formula & symmetry & system & method & remark & ²⁹Si Fermi contact term [MHz] & anisotropic ²⁹Si hyperfine constant b (A∥ = a + 2b) [MHz] \\
\hline
4H-silicon carbide & P6$_{3}$mc & Be incorporated on the Si sublattice next to N incorporated on the C sublattice, 4H polytype, charge 0, spin 1/2, on the hexagonal site of C and the hexagonal site of Si, about Cs symmetry, nucleus: Si with 4 C at 1.86 to 1.89 Å, 1.86 Å from the atom with the most spin & DD-PBE0 on HSE06 geometries & the isotropic part lacks core polarization & 21.3 & 0.29 \\